Task: estimate the ωB97M-V//ωB97X-D3(BJ) result for gaseous V(tBu)Cl3 (name: (tert-butyl)trichlorovanadium).
Answer: V 3d weight in the excess-electron MO of the rearranged anion 81 %, Cl 3p weight in the excess-electron MO of the rearranged anion 15 % and square root of the mean-square radius of the rearranged anion's excess-electron orbital 1.3 Å